Calculated properties

amorphous Ga-Zn oxide (Ga:Zn = 5:1), Ga atom (bonded to 5 O; 3.96 Å from the defect) at an O vacancy with one H 2.2 Å away (charge -1; as H on metal; the missing O was bonded to 2 Ga and 1 Zn; the metals nearest to the vacant site are Ga at 1.6 Å, Ga at 1.7 Å, Zn at 2.4 Å, Ga at 3.0 Å and Ga at 3.1 Å)
functional: LAK on r²SCAN geometries
remark: such values missed their lab check; a learned potential made the glass; metals trap two of the electrons
⁷¹Ga quadrupolar coupling constant C_Q: 5.4 MHz

amorphous ternary oxide containing indium and gallium in a mole ratio of 1 to 5, Ga atom (bonded to 5 O; to 4 O without the defect; 3.87 Å from the defect) at an O vacancy (charge 0; the missing O was bonded to 3 Ga; nearest metals Ga at 1.9 Å, Ga at 2.2 Å, Ga at 2.4 Å, Ga at 2.6 Å and Ga at 3.9 Å)
functional: r²SCAN
remark: such values missed their lab check; a learned potential made the glass
⁷¹Ga quadrupolar coupling constant C_Q: 14.3 MHz
asymmetry parameter η of the electric field gradient tensor: 0.58

amorphous multicomponent oxide with In, Ga and Zn cations in a mole ratio of 1:4:1, Ga atom (bonded to 4 O; 3.95 Å from the defect) at interstitial H (charge -1; as a hydroxyl; nearest metals Zn at 2.3 Å, Ga at 2.3 Å, In at 2.5 Å, Ga at 2.8 Å and Ga at 3.0 Å)
functional: HSE06 on r²SCAN geometries
remark: such values missed their lab check; a learned potential made the glass; metals trap two of the electrons, and in HSE06 such forms are almost never as stable as charge +1; the sign means little, as η is near 1
⁷¹Ga quadrupolar coupling constant C_Q: -9.8 MHz

amorphous ternary oxide containing gallium and zinc in a mole ratio of 1 to 2, Ga atom (bonded to 4 O; 3.87 Å from the defect) at an O vacancy (charge +2; the missing O was bonded to 1 Ga and 2 Zn; nearest metals Zn at 1.9 Å, Ga at 2.2 Å, Zn at 2.6 Å, Ga at 3.2 Å and Ga at 3.9 Å)
functional: LAK on r²SCAN geometries
remark: such values missed their lab check; a learned potential made the glass; includes a lasting rearrangement of the glass; the sign means little, as η is near 1
⁷¹Ga quadrupolar coupling constant C_Q: 17.9 MHz

amorphous multicomponent oxide with In, Ga and Zn cations in a mole ratio of 1:3:2, Ga atom (bonded to 5 O; 2.43 Å from the defect) at an O vacancy (charge +2; the missing O was bonded to 1 In and 2 Ga; nearest metals In at 2.2 Å, Ga at 2.4 Å, Ga at 2.8 Å, Ga at 2.9 Å and Zn at 3.0 Å)
functional: HSE06 on r²SCAN geometries
remark: such values missed their lab check; a learned potential made the glass
⁷¹Ga quadrupolar coupling constant C_Q: 23.6 MHz

amorphous multicomponent oxide with In, Ga and Zn cations in a mole ratio of 3:2:1, Ga atom (bonded to 5 O; 2.43 Å from the defect) at interstitial H (charge -1; as a hydroxyl; nearest metals Ga at 2.4 Å, In at 2.7 Å, Ga at 2.8 Å, Ga at 3.0 Å and Ga at 3.0 Å)
functional: HSE06 on r²SCAN geometries
remark: such values missed their lab check; a learned potential made the glass; metals trap two of the electrons, and in HSE06 such forms are almost never as stable as charge +1
⁷¹Ga quadrupolar coupling constant C_Q: -15.4 MHz

amorphous ternary oxide containing indium and gallium in a mole ratio of 1 to 2, Ga atom (bonded to 4 O; 3.14 Å from the defect) at an O vacancy holding one H (charge +1; as H on metal; the missing O was bonded to 2 In and 1 Ga; nearest metals Ga at 1.9 Å, In at 2.7 Å, Ga at 3.0 Å, Ga at 3.2 Å and In at 3.2 Å)
functional: r²SCAN
remark: such values missed their lab check; a learned potential made the glass; the sign means little, as η is near 1
⁷¹Ga quadrupolar coupling constant C_Q: -13.3 MHz
asymmetry parameter η of the electric field gradient tensor: 0.94

amorphous ternary oxide containing gallium and zinc in a mole ratio of 2 to 1, Ga atom (neighbours O at 1.81, 1.84, 1.84 and 1.89 Å; nearest metal Zn at 2.87 Å; 3.58 Å from the defect) at interstitial H (charge +1; as a hydroxyl; nearest metals Zn at 2.4 Å, Ga at 2.4 Å, Ga at 2.6 Å, Zn at 2.6 Å and Ga at 2.8 Å)
functional: LAK on r²SCAN geometries
remark: such values missed their lab check; a learned potential made the glass; includes a lasting rearrangement of the glass
⁷¹Ga quadrupolar coupling constant C_Q: 18.5 MHz
asymmetry parameter η of the electric field gradient tensor: 0.12

amorphous multicomponent oxide with In, Ga and Zn cations in a mole ratio of 3:1:1, Ga atom (bonded to 4 O at 1.81 to 1.90 Å) (the higher in coupling of 2 such), defect-free, quenched sample 6
functional: r²SCAN with semicore states
remark: such values missed their lab check; a learned potential made the glass
⁷¹Ga quadrupolar coupling constant C_Q: 18.5 MHz

amorphous ternary oxide containing gallium and zinc in a mole ratio of 1 to 1, Ga atom (bonded to 6 O; 3.89 Å from the defect) at interstitial H (charge -1; as H on metal; nearest metals Zn at 1.7 Å, Zn at 1.7 Å, Ga at 3.1 Å, Ga at 3.2 Å and Ga at 3.4 Å)
functional: r²SCAN
remark: such values missed their lab check; a learned potential made the glass; usually not the lowest form at this charge
⁷¹Ga quadrupolar coupling constant C_Q: 15.2 MHz
asymmetry parameter η of the electric field gradient tensor: 0.73

amorphous ternary oxide containing indium and gallium in a mole ratio of 2 to 1, Ga atom (bonded to 6 O; 2.40 Å from the defect) at interstitial H (charge +1; as a hydroxyl; nearest metals Ga at 2.4 Å, Ga at 2.4 Å, Ga at 2.4 Å, In at 2.8 Å and In at 2.9 Å)
functional: HSE06 on r²SCAN geometries
remark: such values missed their lab check; a learned potential made the glass
⁷¹Ga quadrupolar coupling constant C_Q: 12.0 MHz

amorphous ternary oxide containing indium and gallium in a mole ratio of 1 to 1, Ga atom (bonded to 4 O; 2.47 Å from the defect) at interstitial H (charge -1; as a hydroxyl; nearest metals Ga at 2.5 Å, In at 2.5 Å, In at 2.7 Å, In at 2.7 Å and In at 2.8 Å)
functional: HSE06 on r²SCAN geometries
remark: such values missed their lab check; a learned potential made the glass; it may ionize in a larger cell; metals trap two of the electrons, and in HSE06 such forms are almost never as stable as charge +1; includes a lasting rearrangement of the glass
⁷¹Ga quadrupolar coupling constant C_Q: -15.9 MHz

reduced-density amorphous InGaZnO4 (ρ = 5.24 g cm⁻³), Ga atom (bonded to 4 O; 2.79 Å from the defect) at an O vacancy with one H 4.2 Å away (charge -1; as H on metal; the missing O was bonded to 2 In and 1 Zn; the metals nearest to the vacant site are In at 1.6 Å, In at 1.8 Å, Zn at 2.2 Å, Zn at 2.6 Å and In at 3.4 Å)
functional: HSE06 on r²SCAN geometries
remark: such values missed their lab check; a learned potential made the glass; metals trap two of the electrons, and in HSE06 such forms are almost never as stable as charge +1
⁷¹Ga quadrupolar coupling constant C_Q: 21.1 MHz

amorphous Ga2O3, Ga atom (bonded to 5 O; 2.66 Å from the defect) at interstitial H (charge -1; as a hydroxyl; nearest metals Ga at 2.3 Å, Ga at 2.5 Å, Ga at 2.7 Å, Ga at 2.8 Å and Ga at 3.0 Å)
functional: r²SCAN
remark: such values missed their lab check; a learned potential made the glass; metals trap two of the electrons; includes a lasting rearrangement of the glass; the sign means little, as η is near 1
⁷¹Ga quadrupolar coupling constant C_Q: 9.6 MHz
asymmetry parameter η of the electric field gradient tensor: 0.94

amorphous multicomponent oxide with In, Ga and Zn cations in a mole ratio of 1:2:1, Ga atom (bonded to 4 O; 3.27 Å from the defect) at interstitial H (charge -1; as a hydroxyl; nearest metals Ga at 2.5 Å, In at 2.7 Å, In at 3.0 Å, Ga at 3.1 Å and Zn at 3.1 Å)
functional: r²SCAN
remark: such values missed their lab check; a learned potential made the glass; it may ionize in a larger cell; metals trap two of the electrons, and in HSE06 such forms are almost never as stable as charge +1; the sign means little, as η is near 1
⁷¹Ga quadrupolar coupling constant C_Q: -10.3 MHz
asymmetry parameter η of the electric field gradient tensor: 0.95

amorphous multicomponent oxide with In, Ga and Zn cations in a mole ratio of 1:1:2, Ga atom (bonded to 4 O at 1.82 to 1.90 Å), defect-free, quenched sample 8
functional: LAK on r²SCAN geometries
remark: such values missed their lab check; a learned potential made the glass
⁷¹Ga quadrupolar coupling constant C_Q: 10.4 MHz